Calculated properties

[DFT (PBEsol)] a single Nb adatom at an A step (with a square microfacet) of Pt(111) (remark: the same calculation in r2SCAN+rVV10 missed its lab check on barriers; the adatom is metastable, as it's lower once it enters or rearranges the surface): hopping barrier on the upper terrace = 0.169 eV, hopping barrier along the step's foot = 1.027 eV, barrier for descending the step by a hop, from its upper edge = 1.289 eV, Ehrlich-Schwoebel barrier by a hop (descent saddle less terrace saddle) = 0.971 eV, barrier for descending the step by exchange, from its upper edge = 0.042 eV, Ehrlich-Schwoebel barrier by exchange (descent saddle less terrace saddle) = -0.276 eV
[RPBE] one adsorbed molybdenum atom at a step with a triangular microfacet (B type) on the (0001) surface of rhenium (remark: the same calculation in r2SCAN+rVV10 missed its lab check on barriers): hopping barrier on the upper terrace = 0.310 eV, hopping barrier along the step's foot = 0.273 eV, barrier for descending the step by a hop, from its upper edge = 1.286 eV, Ehrlich-Schwoebel barrier by a hop (descent saddle less terrace saddle) = 1.003 eV, barrier for descending the step by exchange, from its upper edge = 0.900 eV, Ehrlich-Schwoebel barrier by exchange (descent saddle less terrace saddle) = 0.618 eV
[RPBE] one adsorbed bismuth atom at a step with a triangular microfacet (B type) on the (0001) surface of hafnium (remark: the same calculation in r2SCAN+rVV10 missed its lab check on barriers): hopping barrier on the upper terrace = 0.138 eV, Ehrlich-Schwoebel barrier by exchange (descent saddle less terrace saddle) = 0.177 eV
[DFT (PBEsol)] single cobalt adatom at an A-type step, with its square microfacet, on Zr(0001) (remark: the same calculation in r2SCAN+rVV10 missed its lab check on barriers; functionals disagree on its spin): hopping barrier on the upper terrace = 0.419 eV, hopping barrier along the step's foot = 0.705 eV, barrier for descending the step by exchange, from its upper edge = 0.315 eV, Ehrlich-Schwoebel barrier by exchange (descent saddle less terrace saddle) = -0.145 eV
[r2SCAN+rVV10] a single Zn adatom at a close-packed step of Ir(100) (remark: this method missed its lab check on barriers): hopping barrier on the upper terrace = 0.758 eV, hopping barrier along the step's foot = 0.591 eV, barrier for descending the step by a hop, from its upper edge = 0.979 eV, Ehrlich-Schwoebel barrier by a hop (descent saddle less terrace saddle) = 0.269 eV
[RPBE] single Al adatom at a B-type step on Al(111) with 50% Mg in the edge row, at every other site (remark: the same calculation in r2SCAN+rVV10 missed its lab check on barriers; the added element's arrangement is assumed): hopping barrier on the upper terrace = 0.078 eV, hopping barrier along the step's foot = 0.464 eV, barrier for descending the step by a hop, from its upper edge = 0.621 eV, Ehrlich-Schwoebel barrier by a hop (descent saddle less terrace saddle) = 0.580 eV, barrier for descending the step by exchange, from its upper edge = 0.017 eV, Ehrlich-Schwoebel barrier by exchange (descent saddle less terrace saddle) = -0.025 eV
[RPBE] Mn monomer at a close-packed step on V(110) (remark: the same calculation in r2SCAN+rVV10 missed its lab check on barriers; functionals disagree on its spin): hopping barrier on the upper terrace = 0.165 eV, hopping barrier along the step's foot = 0.214 eV, barrier for descending the step by a hop, from its upper edge = 0.527 eV, Ehrlich-Schwoebel barrier by a hop (descent saddle less terrace saddle) = 0.868 eV, barrier for descending the step by exchange, from its upper edge = 0.053 eV, Ehrlich-Schwoebel barrier by exchange (descent saddle less terrace saddle) = 0.394 eV
[DFT (PBEsol)] single palladium adatom at an A-type step, with its square microfacet, on Ag(111) (remark: the same calculation in r2SCAN+rVV10 missed its lab check on barriers): hopping barrier on the upper terrace = 0.070 eV, hopping barrier along the step's foot = 0.491 eV, barrier for descending the step by a hop, from its upper edge = 0.763 eV, Ehrlich-Schwoebel barrier by a hop (descent saddle less terrace saddle) = 0.671 eV, barrier for descending the step by exchange, from its upper edge = 0.213 eV, Ehrlich-Schwoebel barrier by exchange (descent saddle less terrace saddle) = 0.121 eV
[DFT (PBEsol)] single Ru adatom at a square-microfaceted A step of Ru(0001) whose edge has Co in every third site (remark: the same calculation in r2SCAN+rVV10 missed its lab check on barriers; functionals disagree on its spin; the added element's arrangement is assumed): hopping barrier on the upper terrace = 0.692 eV, barrier for descending the step by a hop, from its upper edge = 1.007 eV, Ehrlich-Schwoebel barrier by a hop (descent saddle less terrace saddle) = 0.496 eV, Ehrlich-Schwoebel barrier by exchange (descent saddle less terrace saddle) = 0.167 eV